Q: What does r2SCAN+D3(BJ) give for monoclinic TiMo2S6 (space group Cm)?
A: The electronic DOS in a window of about ±0.2 eV centered on the Fermi energy is 0.257 states/eV per atom.

Task: estimate the DFT-PBEsol result for a neutral interstitial copper atom in monoclinic InGa2AlAs4 (space group C2/m) (32 atoms per supercell, pure elements as reference).
Answer: defect formation energy -0.14 eV

Q: What does HSEsol+SOC give for monoclinic Y4N2STe2 (space group C2/m)?
A: The electron effective mass m* is 0.60 m_e.

Q: What does MS2 give for trigonal Ba3TiAl2O9 (space group P-3m1) (remark: doubtful: it includes the strain energy of another functional's geometry)?
A: The formation energy is -2.92 eV per atom.

Q: What does SevenNet-l3i5 (machine-learned potential) give for a neutral aluminum vacancy in hexagonal MnAu2Al (space group P6_3/mmc) (32 atoms per supercell, pure elements as reference)?
A: The defect formation energy is 1.18 eV.

Task: estimate the DFT (r2SCAN) result for a neutral interstitial hydrogen atom in tetragonal BaGa3Al4 (space group P4/mmm) (32-atom simulation cell).
Answer: maximum host-atom displacement 0.221 angstrom

Q: What does PET-MAD-S 1.6 (machine-learned potential) give for the monoclinic CuI2Br(110) surface (space group P2_1/m) (film thickness 11.2 Å)?
A: The surface energy σ is 0.14 J m-2.

Task: estimate the SCAN+rVV10 result for orthorhombic ScTiCo4Ga6 (space group Amm2).
Answer: average volume per atom 13.8 A^3/atom

Q: What does rSCAN give for the monoclinic Si3Ge2Sn(010) surface (space group Cm) (8.0 Å film with H-terminated surfaces)?
A: The computed minimum direct band gap is 1.311 eV.

Task: estimate the DFT (r2SCAN) result for a carbon atom occupying a sulfur lattice site (4-fold site) in hexagonal V3S4 (space group P6_3/m) (sublattice concentration 1/16).
Answer: lattice parameter a 9.021 angstrom, cell length c 3.234 angstrom, ⟨d_NN⟩ (dopant site, 4-fold coordination) 2.101 angstrom and change in average atomic volume -0.927 %

Task: estimate the hybrid DFT (HSE06) result for the dittmarite-type KH2MnPO5(100) surface (film thickness 5.7 Å) (remark: not the ground state).
Answer: IP 5.69 eV

Q: What does DFT-PBEsol give for monoclinic Y2ScNiZn2 (space group P2/m)?
A: The average volume per atom is 19.5 A^3/atom.

Task: estimate the DFT (r2SCAN) result for a hafnium atom occupying a titanium lattice site in tetragonal TiIr2In (space group I4/mmm) (Hf doping level: 20%).
Answer: lattice parameter a 4.223 angstrom, cell length c 7.141 angstrom, ⟨d_NN⟩ (dopant site, 12-fold coordination) 2.867 angstrom and change in average atomic volume 1.519 %

Task: estimate the optB86b-vdW result for the (11-20) surface of La3GeS2 (space group P-3m1) (10.6 Å film).
Answer: electronic DOS in a window of about ±0.2 eV centered on the Fermi energy 0.514 states/eV per atom

Task: estimate the HISS result for a manganese atom occupying a magnesium lattice site in hexagonal MgCu2 (space group P6_3/mmc) (sublattice concentration 1/12).
Answer: electronic DOS in a window of about ±0.4 eV centered on the Fermi energy 0.276 states/eV per atom, spin polarisation in the vicinity of the Fermi level -1.97 %, net magnetic moment of the simulation cell (spin only) 4.907 Bohr magnetons and maximum atom-resolved spin moment 4.711 Bohr magnetons

Q: What does DFT (LDA) give for a neutral As vacancy (site 4 of 4) in In5Ga3P3As5 (space group Pmm2) (32-atom cell) (remark: doubtful)?
A: The net magnetic moment of the simulation cell (spin only) is 0.005 Bohr magnetons and the maximum atom-resolved spin moment is 0.001 Bohr magnetons.